First-principles data

r²SCAN+rVV10 predicts that monoclinic C<sub>14</sub>H<sub>14</sub>N<sub>4</sub>O<sub>7</sub> [P2<sub>1</sub>] has a density-of-states mass of conduction electrons of 4.2 m0, a N<sub>C</sub> (300 K) of 2.1e+20 per cm³, a CB1–CB2 separation of 0.13 eV, a hole mass of 3.7 m0, a hole DOS effective mass of 3.5 m0 and a 300 K effective density of valence-band states N<sub>V</sub> of 1.7e+20 per cm³.
DFT (r2SCAN) predicts that tetragonal AgCuCdSiS<sub>4</sub> [I-4] has a density-of-states mass of conduction electrons of 0.22 m0, a N<sub>C</sub> (300 K) of 2.6e+18 per cm³, a CB1–CB2 separation of 1.24 eV, a hole mass of 1.3 m0, a hole DOS effective mass of 2.4 m0 and a 300 K effective density of valence-band states N<sub>V</sub> of 9.4e+19 per cm³.
r²SCAN+rVV10 gives monoclinic C<sub>12</sub>H<sub>7</sub>Cl<sub>2</sub>NO<sub>6</sub> [Pc] a density-of-states mass of conduction electrons of 28 m0, a N<sub>C</sub> (300 K) of 3.7e+21 per cm³, a CB1–CB2 separation of 0.00 eV, a hole mass of 2.7 m0, a hole DOS effective mass of 4.0 m0 and a 300 K effective density of valence-band states N<sub>V</sub> of 2e+20 per cm³.
r²SCAN+rVV10 predicts that Sr2ZnTe3 [Pnma] has a density-of-states mass of conduction electrons of 0.58 m0, a N<sub>C</sub> (300 K) of 1.1e+19 per cm³, a CB1–CB2 separation of 0.00 eV, a hole mass of 0.93 m0, a hole DOS effective mass of 1.1 m0 and a 300 K effective density of valence-band states N<sub>V</sub> of 2.9e+19 per cm³.
r²SCAN+U+rVV10 gives trigonal rubidium cadmium manganese chloride Rb<sub>3</sub>CdMn<sub>2</sub>Cl<sub>9</sub> [P-3m1] a density-of-states mass of conduction electrons of 0.37 m0, a N<sub>C</sub> (300 K) of 5.8e+18 per cm³, a gap to the next-higher conduction band in the same spin channel of 1.20 eV, a hole mass of 4.2 m0, a hole DOS effective mass of 12 m0 and a 300 K effective density of valence-band states N<sub>V</sub> of 1e+21 per cm³.
r²SCAN+U gives monoclinic CrOF [P2<sub>1</sub>/m] a density-of-states mass of conduction electrons of 9.9 m0, a N<sub>C</sub> (300 K) of 7.9e+20 per cm³, a gap to the next-higher conduction band in the same spin channel of 0.00 eV, a separation between E<sub>c</sub>↑ and E<sub>c</sub>↓ of 0.21 eV, a hole mass of 16 m0 and a hole DOS effective mass of 9.5 m0.
DFT (r2SCAN) predicts that Ba2NF [Fd-3m] has a density-of-states mass of conduction electrons of 0.61 m0, a N<sub>C</sub> (300 K) of 1.2e+19 per cm³, a CB1–CB2 separation of 0.11 eV, a hole mass of 3.8 m0, a hole DOS effective mass of 6.6 m0 and a 300 K effective density of valence-band states N<sub>V</sub> of 4.2e+20 per cm³.
DFT (r2SCAN) gives Sc3IrO7 [C2221] a density-of-states mass of conduction electrons of 5.7 m0, a N<sub>C</sub> (300 K) of 3.4e+20 per cm³, a gap to the next-higher conduction band in the same spin channel of 0.00 eV, a hole mass of 3.4 m0, a hole DOS effective mass of 4.8 m0 and a 300 K effective density of valence-band states N<sub>V</sub> of 2.6e+20 per cm³.